Computed values

PBE0 gives calcium on the hafnium site adjacent to carbon on the oxygen site in baddeleyite-type HfO2 (remark: the host may rearrange around C_O–Ca_Hf(+4); the host may rearrange around C_O(+6); C_O(+6) may not be converged) a complex binding energy (positive means attraction) for C_O•••••• + Ca_Hf′′ → (C_O-Ca_Hf)•••• of 3.42 eV.